Computed values

When the decomposition of surface-bound CH3CH2OH to surface-bound CH3CH2O and H on Mo(110) with 5.3 coadsorbed I atoms per nm² (in-plane cell area 1.12 nm²) is calculated with harmonic transition-state theory on RPBE//rev-vdW-DF2 (remark: the layer rearranges into a higher form than its reference, and a lower one may exist; the reactant is unbound in this method, so this means little), the base-10 logarithm of the forward reaction rate constant in s⁻¹ at 200 °C is 8.3, the base-10 logarithm of the forward reaction rate constant in s⁻¹ at 300 °C is 9.1 and the base-10 logarithm of the forward reaction rate constant in s⁻¹ at 400 °C is 9.7. When the reaction Ni(EtCp)* → Ni* + (EtCp)* on Al-terminated NiAl(100) is calculated with harmonic transition-state theory on RPBE//rev-vdW-DF2, the base-10 logarithm of the forward reaction rate constant in s⁻¹ at 200 °C is -3.5, the base-10 logarithm of the forward reaction rate constant in s⁻¹ at 300 °C is -0.8, the base-10 logarithm of the forward reaction rate constant in s⁻¹ at 400 °C is 1.1 and the log10(k_rev/s⁻¹) at 300 °C, per site at unit coverages is 0.9. When AlBrCl2* → AlBrCl* + Cl* on D0₂₃-ZrAl3(110), Al-terminated is calculated with harmonic transition-state theory on r2SCAN+rVV10//rev-vdW-DF2 (remark: the same calculation in rev-vdW-DF2 missed its lab check on barriers), the base-10 logarithm of the forward reaction rate constant in s⁻¹ at 200 °C is 11.3, the base-10 logarithm of the forward reaction rate constant in s⁻¹ at 300 °C is 11.6, the base-10 logarithm of the forward reaction rate constant in s⁻¹ at 400 °C is 11.8, the log10(k_rev/s⁻¹) at 300 °C, per site at unit coverages is 11.0 and the log10 γ at 300 °C, γ = reaction probability per gas-surface collision is 0.0. When the reaction Ir(hfac)(CO)2* → Ir(CO)2* + hfac* on Ir(111) precovered with 5.0 O per nm² (1.61 nm² cell, hfac: hexafluoroacetylacetonate) is calculated with harmonic transition-state theory on r2SCAN+rVV10//rev-vdW-DF2 (remark: the same calculation in rev-vdW-DF2 missed its lab check on clean surfaces' barriers; the barrier may be far too high, as the path may not begin at the reactant's lowest pose; DFT didn't follow the whole path; may be too fast, as any rise to the separated fragments isn't counted), the base-10 logarithm of the forward reaction rate constant in s⁻¹ at 200 °C is 0.3, the base-10 logarithm of the forward reaction rate constant in s⁻¹ at 300 °C is 2.4, the base-10 logarithm of the forward reaction rate constant in s⁻¹ at 400 °C is 3.9 and the log10 of the unblocked reaction probability per gas-surface encounter at 300 °C (no blocking by the layer) is 0.0. When the reaction Al(EtCp)(CH3)2* → Al(EtCp)(CH3)* + CH3* on Al/Ir-terminated IrAl(110) is calculated with harmonic transition-state theory on rev-vdW-DF2 (remark: this method missed its lab check on barriers; an adsorbate's ring lies on the surface, and has nearly left its metal), the base-10 logarithm of the forward reaction rate constant in s⁻¹ at 200 °C is 10.1, the base-10 logarithm of the forward reaction rate constant in s⁻¹ at 300 °C is 10.6, the base-10 logarithm of the forward reaction rate constant in s⁻¹ at 400 °C is 11.0 and the log10(k_rev/s⁻¹) at 300 °C, per site at unit coverages is 6.5. When the reaction CuO(iPr-amd)* → CuO* + iPr-amd* on Cu(111) (iPr-amd: N,N'-diisopropylacetamidinate) is calculated with harmonic transition-state theory on optB88-vdW//rev-vdW-DF2 (remark: the same calculation in rev-vdW-DF2 missed its lab check on barriers; the saddle has no imaginary mode on a rigid slab), the base-10 logarithm of the forward reaction rate constant in s⁻¹ at 200 °C is 3.4, the base-10 logarithm of the forward reaction rate constant in s⁻¹ at 300 °C is 5.0, the base-10 logarithm of the forward reaction rate constant in s⁻¹ at 400 °C is 6.1 and the log10(k_rev/s⁻¹) at 300 °C, per site at unit coverages is 11.3. When Pt(PF3)_ads → Pt_ads + PF3_ads on platinum (111) is calculated with harmonic transition-state theory on rev-vdW-DF2 (remark: this method missed its lab check on barriers), the base-10 logarithm of the forward reaction rate constant in s⁻¹ at 200 °C is 6.7, the base-10 logarithm of the forward reaction rate constant in s⁻¹ at 300 °C is 7.7, the base-10 logarithm of the forward reaction rate constant in s⁻¹ at 400 °C is 8.4 and the log10(k_rev/s⁻¹) at 300 °C, per site at unit coverages is 10.0. When H2O2* dissociation to 2 OH* on the Rh(111) surface covered with 3.0 PF3 per nm² (in-plane cell area 1.01 nm²) is calculated with harmonic transition-state theory on r2SCAN+rVV10//rev-vdW-DF2 (remark: the same calculation in rev-vdW-DF2 missed its lab check on clean surfaces' barriers; the slab's lower magnetic state isn't used), the base-10 logarithm of the forward reaction rate constant in s⁻¹ at 200 °C is 11.4, the base-10 logarithm of the forward reaction rate constant in s⁻¹ at 300 °C is 11.5, the base-10 logarithm of the forward reaction rate constant in s⁻¹ at 400 °C is 11.6 and the log10(k_rev/s⁻¹) at 300 °C, per site at unit coverages is -15.3. We ran harmonic transition-state theory on optB88-vdW//rev-vdW-DF2 on the reaction SiH2Cl2* → SiHCl2* + H* on Ni/Si-terminated NiSi(111) precovered with 6.9 Cl per nm² (1.16 nm² cell) (remark: the same calculation in rev-vdW-DF2 missed its lab check on clean surfaces' barriers) and found that its base-10 logarithm of the forward reaction rate constant in s⁻¹ at 200 °C is 3.2, its base-10 logarithm of the forward reaction rate constant in s⁻¹ at 300 °C is 4.7, its base-10 logarithm of the forward reaction rate constant in s⁻¹ at 400 °C is 5.8 and its log10 of the unblocked reaction probability per gas-surface encounter at 300 °C (no blocking by the layer) is -7.1. When the decomposition of surface-bound CH3CH2I to surface-bound CH3CHI and H on Ru(0001) with 5.9 coadsorbed Cl atoms per nm² (in-plane cell area 1.02 nm²) is calculated with harmonic transition-state theory on RPBE//rev-vdW-DF2 (remark: the barrier may be too high, as the path starts above the reactants' lowest state), the base-10 logarithm of the forward reaction rate constant in s⁻¹ at 200 °C is -1.9, the base-10 logarithm of the forward reaction rate constant in s⁻¹ at 300 °C is 0.6, the base-10 logarithm of the forward reaction rate constant in s⁻¹ at 400 °C is 2.3 and the log10(k_rev/s⁻¹) at 300 °C, per site at unit coverages is 8.4. When the elementary step CHCHCHCCCH* → CHCHCHCC* + CH* over the Si termination of hexagonal MoSi2(10-11) is calculated with harmonic transition-state theory on r2SCAN+rVV10//rev-vdW-DF2 (remark: the same calculation in rev-vdW-DF2 missed its lab check on barriers), the base-10 logarithm of the forward reaction rate constant in s⁻¹ at 200 °C is -2.9, the base-10 logarithm of the forward reaction rate constant in s⁻¹ at 300 °C is 0.0 and the base-10 logarithm of the forward reaction rate constant in s⁻¹ at 400 °C is 2.0. When the reaction Rh(CH2CHCH2)(CO)2* → Rh(CO)2* + CH2CHCH2* on Al/Rh-terminated RhAl(110) precovered with 7.9 H per nm² (1.01 nm² cell) is calculated with harmonic transition-state theory on r2SCAN+rVV10//rev-vdW-DF2 (remark: the same calculation in rev-vdW-DF2 missed its lab check on clean surfaces' barriers; the surface itself rearranges; the layer rearranges into a higher form than its reference, and a lower one may exist; may be too fast, as any rise to the separated fragments isn't counted), the base-10 logarithm of the forward reaction rate constant in s⁻¹ at 200 °C is -8.1, the base-10 logarithm of the forward reaction rate constant in s⁻¹ at 300 °C is -4.3, the base-10 logarithm of the forward reaction rate constant in s⁻¹ at 400 °C is -1.7 and the log10 of the unblocked reaction probability per gas-surface encounter at 300 °C (no blocking by the layer) is -1.0.